compound, symmetry, system, method, remark, result
a-HfO2 with F coverage of 6.7 nm⁻², -, "C atom (bonded to 2 H, C and Zn, and to Hf of the surface) of intact adsorbed ZnEt2, adsorbed at a surface density of 0.84 × 10¹⁴ per cm²", r²SCAN on r²SCAN+rVV10 geometries, "one small patch, and a learned potential made the glass; the surface is metastable, as it has a lower form; a bond of the surface opens", ground-state Bader charge of C -0.49 e; q_Bader(C) with the core hole (hole charge included) -1.22 e; adsorbate Bader electron gain in the core-hole state (overstates charge transfer) 0.20
AlAs, -, "C–H defect pair (C_As–H_i), charge 0, atom: C with 1 H at 1.13 Å and 3 Al at 2.02 Å, part of the defect", r²SCAN, -, ground-state Bader charge of C -1.94 e
clean AlN(10-10) surface, -, "C atom (in CH3; bonded to 3 H, and to Al of the surface) of reacted SiMe3(NHSiMe3) (split into C5H16NSi2 (on Al and N) and CH3 (on Al)), adsorbed at a surface density of 0.59 × 10¹⁴ per cm²", r²SCAN on r²SCAN+rVV10 geometries, other products may be lower, ground-state Bader charge of C -0.72 e; q_Bader(C) with the core hole (hole charge included) -1.38 e; adsorbate Bader electron gain in the core-hole state (overstates charge transfer) 0.18
adsorbate-free Rh(111), -, "C atom (in CO; bonded to O, and to 3 Rh of the surface) of reacted Cr(CO)6 (split into C4CrO4 (on Rh) and 2 × CO (on Rh)), adsorbed at a surface density of 1.01 × 10¹⁴ per cm²", r²SCAN on r²SCAN+rVV10 geometries, other products may be lower, ground-state Bader charge of C 0.79 e; q_Bader(C) with the core hole (hole charge included) 0.09 e; adsorbate Bader electron gain in the core-hole state (overstates charge transfer) 1.17
Si0.5Ge0.5(100)-(2×1) with the dangling bond of every dimer atom saturated by one Cl, -, "C atom (in C8H24HfN4; bonded to 3 H and N; C-N 1.44 Å; one of 6 alike) of reacted Hf(NMe2)4 (turned into C8H24ClHfN4 (with Cl from the slab, on Si)), adsorbed at a surface density of 0.82 × 10¹⁴ per cm²", r²SCAN on r²SCAN+rVV10 geometries, one random arrangement of the alloy; other products may be lower, ground-state Bader charge of C 0.42 e; q_Bader(C) with the core hole (hole charge included) -0.71 e; adsorbate Bader electron gain in the core-hole state (overstates charge transfer) 0.12; difference between the highest and lowest initial-state C 1s shifts of like atoms 0.55 eV
OH-terminated anatase TiO2(001) (4.7 terminal OH nm⁻²), -, "C atom (in C12H30N3Ti; bonded to 2 H, N and C; one of 6 alike) of the adsorbed product of the step O-H* + Ti(NEt2)4 → O-Ti(NEt2)3* + HNEt2, adsorbed at a surface density of 0.78 × 10¹⁴ per cm²", r²SCAN on r²SCAN+rVV10 geometries, the real surface's full reconstruction is left out; the product may have lower forms, ground-state Bader charge of C 0.42 e; q_Bader(C) with the core hole (hole charge included) -0.72 e; adsorbate Bader electron gain in the core-hole state (overstates charge transfer) 0.10; difference between the highest and lowest initial-state C 1s shifts of like atoms 0.09 eV
molybdenite (MoS2), "P6_3/mmc, hexagonal", "C–P defect pair (C_S–P_S), 2H polytype, at the measured lattice, charge -1, atom: C with 3 Mo at 2.01 Å and 1 P at 2.10 Å, part of the defect", r²SCAN, -, ground-state Bader charge of C -0.98 e
adsorbate-free Cu(100), -, "C atom (bonded to H and 2 C, and to Cu of the surface) of intact adsorbed acetylacetone (enol), adsorbed at a surface density of 0.99 × 10¹⁴ per cm²", r²SCAN on r²SCAN+rVV10 geometries, -, ground-state Bader charge of C -0.21 e; q_Bader(C) with the core hole (hole charge included) -1.26 e; adsorbate Bader electron gain in the core-hole state (overstates charge transfer) 0.78
hydroxylated α-Al2O3(0001) (15.3 bridging OH/nm²), -, "C atom (in C4H13N2Si; bonded to 3 H and N; one of 4 alike) of the adsorbed product of the step O-H* + SiH(NMe2)3 → O-SiH(NMe2)2* + HNMe2, adsorbed at a surface density of 0.73 × 10¹⁴ per cm²", r²SCAN on r²SCAN+rVV10 geometries, the product may have lower forms, ground-state Bader charge of C 0.38 e; difference between the highest and lowest initial-state C 1s shifts of like atoms 0.09 eV
"NiSi(010) (clean surface, Pnma indexing, b = shortest axis)", -, "C atom (bonded to 3 H and C) of intact adsorbed BuSH, adsorbed at a surface density of 0.89 × 10¹⁴ per cm²", r²SCAN on r²SCAN+rVV10 geometries, "the thin slab distorts; the surface is metastable, as it has a lower form; at best metastable, as a reacted form is lower", ground-state Bader charge of C 0.01 e
"Ge(100)-(2×1), with one H on each dimer atom", -, "C atom (in C5H5Mg; bonded to H, 2 C and Mg; one of 5 alike) of the adsorbed product of the step Ge-H* + MgCp2 → Ge-Mg(C5H5)* + CpH, coverage 0.78 per nm²", r²SCAN on r²SCAN+rVV10 geometries, the product may have lower forms, ground-state Bader charge of C -0.23 e; q_Bader(C) with the core hole (hole charge included) -1.28 e; adsorbate Bader electron gain in the core-hole state (overstates charge transfer) 0.19
amorphous SiO2 with 4.1 OH groups/nm², -, "C atom (in C2H5OSb; bonded to 2 H, O and C) of the adsorbed product of the step O-H* + O-Sb(OEt)2* → (O)2Sb(OEt)* + EtOH (earlier: Sb(OEt)3 binds at O-H and loses OEt as EtOH), adsorbed at a surface density of 0.69 × 10¹⁴ per cm²", r²SCAN on r²SCAN+rVV10 geometries, "one small patch, and a learned potential made the glass; the surface is metastable, as it has a lower form; the product may have lower forms; less sure, as electrons probably drifted into a level that the hole pulls down", q_Bader(C) with the core hole (hole charge included) -0.56 e; adsorbate Bader electron gain in the core-hole state (overstates charge transfer) 0.11
"hydroxylated rutile SnO2(110), with 4.7 terminal OH and 4.7 bridging OH per nm²", -, "C atom (in C2H5O; bonded to 2 H, O and C) of the adsorbed product of the step OH* + EtOH → OEt* + H2O, coverage 0.78 per nm²", r²SCAN on r²SCAN+rVV10 geometries, the product may have lower forms, ground-state Bader charge of C 0.53 e; q_Bader(C) with the core hole (hole charge included) -0.61 e; adsorbate Bader electron gain in the core-hole state (overstates charge transfer) 0.17
β-Si3N4(0001) termination carrying 6.0 NH2 + 6.0 NH per nm², -, "C atom (in a molecule with no bond to the surface; bonded to 2 H, N and C) of intact adsorbed (3-aminopropyl)triethoxysilane, adsorbed at a surface density of 0.67 × 10¹⁴ per cm²", r²SCAN on r²SCAN+rVV10 geometries, -, ground-state Bader charge of C 0.41 e; q_Bader(C) with the core hole (hole charge included) -0.72 e; adsorbate Bader electron gain in the core-hole state (overstates charge transfer) 0.08
bare 4H-SiC(11-20), -, "C atom (bonded to 2 H, O and C) of intact adsorbed EtOH, coverage 0.93 per nm²", r²SCAN on r²SCAN+rVV10 geometries, "at best metastable, as a reacted form is lower", ground-state Bader charge of C 0.43 e
clean (-111)-oriented monoclinic ZrO2 surface, -, "C atom (bonded to H, 2 C and Zr; one of 5 alike) of intact adsorbed ZrCp(NMe2)3, adsorbed at a surface density of 0.75 × 10¹⁴ per cm²", r²SCAN on r²SCAN+rVV10 geometries, -, ground-state Bader charge of C -0.21 e; q_Bader(C) with the core hole (hole charge included) -1.30 e; adsorbate Bader electron gain in the core-hole state (overstates charge transfer) 0.20; difference between the highest and lowest initial-state C 1s shifts of like atoms 0.05 eV
adsorbate-free Ta(110), -, "C atom (in C14H17Ru; bonded to 2 H and 2 C; one of 2 alike) of reacted Ru(EtCp)2 (split into C14H17Ru (on Ta) and H (on Ta)), adsorbed at a surface density of 0.81 × 10¹⁴ per cm²", r²SCAN on r²SCAN+rVV10 geometries, other products may be lower, ground-state Bader charge of C 0.05 e; difference between the highest and lowest initial-state C 1s shifts of like atoms 0.12 eV
β-Ga2O3 (010) surface without adsorbates, -, "C atom (in C4H10Al; bonded to 2 H, C and Al, and to Ga of the surface) of reacted AlEt3 (split into C4H10Al (on Ga and O) and C2H5 (on Ga)), adsorbed at a surface density of 0.73 × 10¹⁴ per cm²", r²SCAN on r²SCAN+rVV10 geometries, "the surface is metastable, as it has a lower form; other products may be lower", ground-state Bader charge of C -0.70 e; q_Bader(C) with the core hole (hole charge included) -1.37 e; adsorbate Bader electron gain in the core-hole state (overstates charge transfer) 0.28
adsorbate-free Ir(111), -, "C atom (bonded to H, C and Co, and to Ir of the surface) of intact adsorbed dicobalt hexacarbonyl tert-butylacetylene, adsorbed at a surface density of 0.63 × 10¹⁴ per cm²", r²SCAN on r²SCAN+rVV10 geometries, "partly dissociated, with a bond stretched by over 18%; at best metastable, as a reacted form is lower", ground-state Bader charge of C -0.29 e; q_Bader(C) with the core hole (hole charge included) -1.05 e; adsorbate Bader electron gain in the core-hole state (overstates charge transfer) 1.05
"bare Si(111), with adatoms and rest atoms (2×2)", -, "C atom (bonded to H and 2 C; C-C 1.36 to 1.49 Å) of intact adsorbed aniline, coverage 0.65 per nm²", r²SCAN on r²SCAN+rVV10 geometries, the real surface's full reconstruction is left out, ground-state Bader charge of C 0.11 e; q_Bader(C) with the core hole (hole charge included) -1.23 e; adsorbate Bader electron gain in the core-hole state (overstates charge transfer) 0.38
adsorbate-free Co(0001), -, "C atom (bonded to H and 2 C, and to Co of the surface; one of 2 alike) of intact adsorbed Mo(C6H6)2, adsorbed at a surface density of 1.19 × 10¹⁴ per cm²", r²SCAN on r²SCAN+rVV10 geometries, "partly dissociated, with a bond stretched by over 18%", ground-state Bader charge of C -0.07 e; q_Bader(C) with the core hole (hole charge included) -1.19 e; adsorbate Bader electron gain in the core-hole state (overstates charge transfer) 0.96; difference between the highest and lowest initial-state C 1s shifts of like atoms 0.29 eV
surface-fluorinated bixbyite Y2O3(111) (3.1 F_br/nm²), -, "C atom (in C2H5S; bonded to 2 H, C and S) of reacted EtSH (split into C2H5S (on Y) and H (on O)), adsorbed at a surface density of 0.52 × 10¹⁴ per cm²", r²SCAN on r²SCAN+rVV10 geometries, other products may be lower, ground-state Bader charge of C 0.01 e; q_Bader(C) with the core hole (hole charge included) -1.05 e; adsorbate Bader electron gain in the core-hole state (overstates charge transfer) 0.18
hydroxylated hexagonal La2O3(0001) (10.0 OH/nm²), -, "C atom (in C2H6In; bonded to 3 H and In; one of 2 alike) of the adsorbed product of the step O-H* + InMe3 → O-InMe2* + CH4, adsorbed at a surface density of 0.83 × 10¹⁴ per cm²", r²SCAN on r²SCAN+rVV10 geometries, "one of several forms of this termination; the surface is metastable, as it has a lower form; the product may have lower forms", ground-state Bader charge of C -0.37 e; difference between the highest and lowest initial-state C 1s shifts of like atoms 0.09 eV
bare wurtzite ZnO(10-10) surface, -, "C atom (in CHO2; bonded to H and 2 O) of reacted HCOOH (split into CHO2 (on Zn) and H (on O)), adsorbed at a surface density of 0.75 × 10¹⁴ per cm²", r²SCAN on r²SCAN+rVV10 geometries, other products may be lower, ground-state Bader charge of C 1.66 e